Q: What does HSE06 hybrid DFT give for Ta2NbIr in #40?
A: The formation energy is -0.60 eV/atom.

Task: estimate the HSE06 hybrid DFT result for CaZn4Se5 in #119.
Answer: lowest optical phonon at the zone centre (negative if imaginary) 28.32 cm⁻¹

Task: estimate the r2SCAN meta-GGA result for BaPdGe3 in #107 (at a pressure of 0.5 GPa).
Answer: volume 21.7 Å³/atom

Q: What does HSE06 hybrid DFT give for KSeO4 in #2?
A: The formation energy is -0.94 eV/atom.

Q: What does r2SCAN meta-GGA give for LiRhTe2 in #164?
A: The density of states within about 0.2 eV of the Fermi level is 0.214 states/eV per atom and the mean Fermi velocity is 3.159 10⁵ m/s.

Task: estimate the PET-MAD-S 1.6 (machine-learned potential) result for Sr2PdCu in #160 (remark: without LO-TO splitting).
Answer: highest zone-center phonon 192 cm-1

Task: estimate the LMBJ result for Rb2CaCl2I2 in #139.
Answer: electron effective mass 1.07 m_e

Q: What does DFT (PBEsol) give for GaGe in P4/nmm (on the lattice of SnGe)?
A: The Drude plasma energy (mean over directions) is 8.514 eV, the Drude plasma energy (in the basal plane) is 8.835 eV, the Drude plasma energy (along c) is 7.831 eV, the resistivity times mean free path, ρλ (mean over directions) is 8.600 10⁻¹⁶ Ω m², the resistivity times mean free path, ρλ (in the basal plane) is 7.798 10⁻¹⁶ Ω m² and the resistivity times mean free path, ρλ (along c) is 10.83 10⁻¹⁶ Ω m².

Q: What does HSE06 hybrid DFT give for CoCu in P63/mmc?
A: The density of states within about 0.4 eV of the Fermi level is 0.343 states/eV per atom, the spin polarisation near the Fermi level is -32.92 % and the largest spin moment on one atom is 2.113 μB.

Task: estimate the DFT (PBEsol) result for Lu2Sn in #194.
Answer: elastic constant C33 134.7 GPa, elastic constant C44 33.98 GPa, Drude plasma energy (mean over directions) 4.003 eV, Drude plasma energy (in the basal plane) 3.257 eV, Drude plasma energy (along c) 5.181 eV and resistivity times mean free path, ρλ (mean over directions) 11.23 10⁻¹⁶ Ω m²

Task: estimate the HSEsol result for In3Al2GaP5Bi in #8.
Answer: calculated band gap 0.74 eV

Task: estimate the HSE06 hybrid DFT result for SrPb3O4 in #107.
Answer: volume 21.7 Å³/atom

Q: What does rVV10 give for Ga2Al3N3P2 in #160 (at a pressure of 5 GPa)?
A: The density of states within about 0.2 eV of the Fermi level is 0.086 states/eV per atom.

Task: estimate the HSE12s result for Pd5Sn in #12.
Answer: calculated band gap 0.00 eV

Task: estimate the HSEsol result for InAl3Ga2N6 in #8 (+3% (001) biaxial strain, out-of-plane dimension fixed).
Answer: calculated smallest direct gap 3.163 eV

Q: What does HSE06 hybrid DFT give for CdHgZn3Se5 in #160 (constrained to the CdHgZn3S5 lattice)?
A: The calculated band gap is 1.60 eV.